Computed values

[r2SCAN] La-Cu-Zn compound La2Cu11Zn6 (R-3m): net magnetization = 0.00 μ_B/atom
[r²SCAN+rVV10] Rb2Ba3Cu2Sb2S10 (C2/m): net magnetization = 0.00 μ_B/atom
[r²SCAN+U+rVV10] RbFeI4 (P-1): net magnetization = 0.00 μ_B/atom
[r²SCAN+rVV10] Mg3TeO6 (R3): net magnetization = 0.00 μ_B/atom
[r²SCAN+rVV10] RbBi2F7 (rubidium bismuth fluoride) (P1): net magnetization = 0.00 μ_B/atom
[r2SCAN] Ba3MoO6 (barium molybdenum oxide) (I4/m): net magnetization = 0.00 μ_B/atom
[HSE06] MgNiPtO4 (magnesium nickel platinum oxide) (Imma): net magnetization = 0.00 μ_B/atom
[r²SCAN+rVV10] CsV2OS2 (P4/mmm): net magnetization = 0.00 μ_B/atom
[r²SCAN+U+rVV10] FeMoCl6 (iron molybdenum chloride) (R-3): net magnetization = 0.25 μ_B/atom
[PBE] Be3Al2C3 (beryllium aluminum carbide) (P63/mmc): net magnetization = 0.00 μ_B/atom
[r²SCAN+U] CaCo4O5 (C2/m): net magnetization = 0.00 μ_B/atom
[PBE] RbBe2Cl5 (rubidium beryllium chloride) (P31m): net magnetization = 0.00 μ_B/atom
[r2SCAN] Ni3Ga4Ge3 (nickel gallium germanide) (Im-3m): net magnetization = 0.00 μ_B/atom
[r²SCAN+rVV10] NaNi2P2 (P4/mmm): net magnetization = 0.09 μ_B/atom
[r²SCAN+U] CaMn2PdO6 (Cmmm): net magnetization = 0.00 μ_B/atom
[r2SCAN] Sm-Cu-Bi compound Sm5CuBi3 (P-62m) (remark: 4f moments left out): net magnetization = 0.00 μ_B/atom
[r2SCAN] RbAu (Fm-3m): net magnetization = 0.00 μ_B/atom
[r²SCAN+rVV10] B2 YSb: net magnetization = 0.00 μ_B/atom
[r²SCAN+U] Cs5Co3O8 (I-4) (remark: the magnetic order is undecided): net magnetization = 0.38 μ_B/atom
[r²SCAN+U] Ba3Fe2TeO9 (P-3m1): net magnetization = 0.00 μ_B/atom
[r2SCAN] double perovskite Ca2CrOsO6: net magnetization = 0.00 μ_B/atom
[PBE] ZrSnS4 (zirconium tin sulfide) (P2/m): net magnetization = 0.00 μ_B/atom
[r2SCAN] Rh-Pb compound RhPb2 (Cmce): net magnetization = 0.00 μ_B/atom
[r²SCAN+U] alpha-AgVO3 (C2/c): net magnetization = 0.00 μ_B/atom
[PBE] Ti2Rh6B (titanium rhodium boride) (Fm-3m): net magnetization = 0.00 μ_B/atom
[HSE06] CsI2Br (Pmn21): net magnetization = 0.00 μ_B/atom
[vdW-DF-cx] TlCaI3 (thallium calcium iodide) (Cmcm): net magnetization = 0.00 μ_B/atom
[r2SCAN] Na2CuP (sodium copper phosphide) (Cmcm): net magnetization = 0.00 μ_B/atom
[r²SCAN+rVV10] Eu(OH)2I (P21/m) (remark: the magnetic order is undecided): net magnetization = 1.03 μ_B/atom
[r2SCAN] Mg2AlTaO6 (magnesium aluminum tantalum oxide) (R3): net magnetization = 0.00 μ_B/atom
[r2SCAN] MgTiN2 (magnesium titanium nitride) (R-3m): net magnetization = 0.00 μ_B/atom
[r2SCAN] LaPd3O6 (lanthanum palladium oxide) (C2/m): net magnetization = 0.00 μ_B/atom